DFT results

Formula  Space group  Case  Functional  Result
AlAsO4  I-4  neutral As-on-Al antisite, 30-atom cell  DFT (PBEsol)  mean radial displacement of the defect's first coordination shell (positive outward) 0.030 angstrom; largest atomic shift in the host crystal 0.731 angstrom
SnGe4Si7  P1  neutral Sn-on-Si antisite (Sn_Si) (site 1 of 7), 24-atom supercell  r2SCAN meta-GGA  mean radial displacement of the defect's first coordination shell (positive outward) 0.147 angstrom; largest atomic shift in the host crystal 0.204 angstrom
ordered Cd0.5Zn0.5O  P3m1  neutral Cd-site vacancy (V_Cd) (site 1 of 3), 36-atom supercell  DFT (PBEsol)  mean radial displacement of the defect's first coordination shell (positive outward) 0.040 angstrom; largest atomic shift in the host crystal 0.195 angstrom
ordered Cr2S1.5Se1.5  R3  neutral Cr-site vacancy (V_Cr) (site 3 of 4), 30-atom supercell  r2SCAN meta-GGA  mean radial displacement of the defect's first coordination shell (positive outward) -0.016 angstrom; largest atomic shift in the host crystal 0.202 angstrom
Ta3Ge2Si4  C2  neutral Si-site vacancy (V_Si) (next to 5 Si and 5 Ta), 27-atom supercell  DFT (PBE)  mean radial displacement of the defect's first coordination shell (positive outward) -0.016 angstrom; largest atomic shift in the host crystal 0.118 angstrom
Sn2AgPd2  P3m1  neutral Pd-site vacancy (V_Pd) (next to 3 Ag, 3 Pd and 5 Sn), 30-atom supercell  DFT (PBEsol)  mean radial displacement of the defect's first coordination shell (positive outward) -0.080 angstrom; largest atomic shift in the host crystal 0.186 angstrom
CuCo3WTa  R3m  neutral Ta-site vacancy (V_Ta), 24-atom supercell  DFT-LDA  mean radial displacement of the defect's first coordination shell (positive outward) -0.024 angstrom; largest atomic shift in the host crystal 0.315 angstrom
europium hexaboride (EuB6)  Pm-3m  neutral B-site vacancy (V_B), 28-atom supercell  DFT (PBEsol)  mean radial displacement of the defect's first coordination shell (positive outward) -0.001 angstrom; largest atomic shift in the host crystal 0.047 angstrom
Cu3AgBr4  P-42m  neutral Ag vacancy, under -2% of biaxial strain in the (001) plane (on the ordered crystal's own axes), 32-atom cell  DFT (PBE)  mean radial displacement of the defect's first coordination shell (positive outward) -0.185 angstrom; largest atomic shift in the host crystal 0.185 angstrom
α-cristobalite silica  -  neutral O-site vacancy (V_O), 24-atom supercell  DFT (PBEsol)  mean radial displacement of the defect's first coordination shell (positive outward) -0.289 angstrom
CoTiSi  P31m  neutral Si-site vacancy (V_Si) (next to 3 Co and 6 Ti), 27-atom supercell  DFT (PBE)  mean radial displacement of the defect's first coordination shell (positive outward) -0.112 angstrom; largest atomic shift in the host crystal 0.220 angstrom
WNbS3Te  P3m1  neutral S vacancy (site 2 of 3), 24-atom cell  PBE+D3(BJ)  mean radial displacement of the defect's first coordination shell (positive outward) -0.035 angstrom; largest atomic shift in the host crystal 0.038 angstrom
ordered Mg0.5Zn0.5O  P3m1  neutral Mg-site vacancy (V_Mg) (site 3 of 3), 36-atom supercell  DFT (PBEsol)  mean radial displacement of the defect's first coordination shell (positive outward) 0.240 angstrom; largest atomic shift in the host crystal 0.304 angstrom
zinc-blende gallium arsenide  F-43m  neutral Ga-on-As antisite (Ga_As), 32-atom supercell  r2SCAN meta-GGA  mean radial displacement of the defect's first coordination shell (positive outward) -0.011 angstrom; largest atomic shift in the host crystal 0.014 angstrom
MoTaSSe3  P3m1  neutral Se-site vacancy (V_Se) (site 1 of 3), 24-atom supercell  PBE+D3(BJ)  mean radial displacement of the defect's first coordination shell (positive outward) -0.042 angstrom; largest atomic shift in the host crystal 0.045 angstrom
Bi2Te2Se  R3m  neutral Bi-site vacancy (V_Bi) (next to 3 Se and 3 Te), 35-atom supercell  PBE+D3(BJ)  mean radial displacement of the defect's first coordination shell (positive outward) 0.065 angstrom; largest atomic shift in the host crystal 0.202 angstrom